- underdense amorphous InGaZnO4 of density 4.75 g/cm³, O atom (neighbours Ga at 1.90 Å (which has 4 O), Zn at 2.00 Å (4 O), In at 2.21 Å (5 O), In at 2.51 Å (5 O); 2.5 Å from the defect) at interstitial H (charge -1; as H on metal; nearest metals Ga at 1.6 Å, Ga at 2.0 Å, Ga at 2.8 Å, Zn at 3.3 Å and In at 3.4 Å): r2SCAN (remark: not checked against measurements; a learned potential made the glass; usually not the lowest form at this charge; without the cell's charged background, about 0.2 eV higher per unit of positive charge; with the core hole its sign may differ) O 1s XPS binding energy shift (initial-state approximation) referenced to the mean of all O sites in the defect-free film 0.04 eV, initial-state oxygen 1s core-electron binding energy minus that of the same atom without the defect -0.52 eV